DFT results

Al₂CuSc (P4/mmm, #123) by DFT-HSE06 → average volume per atom 16 Å^3/atom
Cd₂MgBeTe₄ (P4̄2m, #111), -1.6% equibiaxial strain in (001) by DFT-r2SCAN (remark: without LO-TO splitting) → top zone-centre optical mode 395 1/cm
SnAg₂CuTe₄ (I4̄2m, #121) by DFT-HSE06 → average volume per atom 31 Å^3/atom
Mg6IrPd2 (P-3m1) by DFT-PBEsol (remark: without LO-TO splitting) → top zone-centre optical mode 321 1/cm
CuSrO₆I (P312, #149), -0.75% uniaxial strain parallel to [11̄00] by SevenNet-0+D3(BJ) (machine-learned potential) (remark: without LO-TO splitting) → top zone-centre optical mode 642 1/cm
GaAl₂Ni₃Fe₃Ta₃ (Imm2, #44) by HISS → calculated band gap 0.0 eV
ZnPtSi (F4̄3m, #216) by PET-MAD-S 1.6 (machine-learned potential) → lowest zone-centre optic mode frequency (negative when imaginary) 189.6 1/cm
In₂AlMgSr₂ (Cm, #8), +1.5% uniaxial strain parallel to [010] by DFT-r2SCAN → density of states within about 0.2 eV of the Fermi energy 0.384 states/eV per atom, ΔE vs. the undeformed cell 1.445 meV/atom, applied uniaxial stress (σ > 0 for tension) 1.004 GPa
Zn₂Mg₂SeS₃ (C2, #5) by DFT-r2SCAN → highest Γ-point phonon frequency of the simulation cell 349.6 1/cm, energy of mixing ΔE_mix (reference states: MgZnSe₂ and MgZnS₂, both in space group I4̄2d) 4.578 meV/atom
Hf2ZrGa3 (Cmmm) by rMS-RPBEl → density of states within about 0.2 eV of the Fermi energy 0.650 states/eV per atom
AlGa₅In₂P₈ (P3m1, #156) by DFT-r2SCAN → average volume per atom 22 Å^3/atom
SC16 aluminum arsenide by M06-SX → calculated smallest valence-to-conduction band gap at the same k-point 1.156 eV [experiment: AlAs (phase not stated): smallest direct gap 3.05 eV (4 K)]